First-principles data

DD-PBE0 on HSE06 geometries run on 4H-SiC [P63mc], B on Si's site, 4H polytype, charge 0, spin 1/2, on the hexagonal site of Si, about Cs symmetry, nucleus: C with 1 B at 1.66 Å and 3 Si at 1.90 to 1.92 Å, 3.14 Å from the atom with the most spin finished: isotropic ¹³C hyperfine coupling constant = 6.74 MHz, dipolar ¹³C hyperfine coupling constant T (A∥ = a_iso + 2T) = 3.88 MHz, net spin within the atom's Voronoi cell = 0.034 electrons